| Compound | Space group | Case | Method | Remark | Principal ⁶⁹Ga hyperfine value (smallest in size) [MHz] | Principal ⁶⁹Ga hyperfine value (middle in size) [MHz] | Principal ⁶⁹Ga hyperfine value (largest in size) [MHz] |
|---|---|---|---|---|---|---|---|
| InGaZnO4 | P2/m, no. 10 | zinc–zinc complex (Zn_Ga–Zn_Ga), Ga and Zn ordered in rows, charge 0, spin 1, about C2h symmetry, nucleus: Ga with 5 O at 1.86 to 2.20 Å, 3.8 Å from the atom with the most spin, mean of 4 alike | hybrid DFT (HSE06) | the isotropic part lacks core polarization | -2.62 | -3.05 | -3.45 |
| GaN | - | zinc-for-gallium substitution (Zn_Ga), charge 0, spin 1/2, about Cs symmetry, nucleus: Ga with 4 N at 1.93 to 1.96 Å, 5.0 Å from the atom with the most spin, mean of 2 alike | hybrid DFT (HSE06) | the isotropic part lacks core polarization | -17.1 | -26.0 | -27.0 |
| monoclinic Ga2O3 | - | carbon–hydrogen complex (C_O–H_i), charge 0, spin 1/2, on the O site with 3 Ga at a mean 1.91 Å, about Cs symmetry, nucleus: Ga with 3 O at 1.84 to 1.88 Å and 1 C at 1.91 Å, 1.91 Å from the atom with the most spin | hybrid DFT (HSE06) | this charge is never the stable one; the isotropic part lacks core polarization | -141 | -149 | -153 |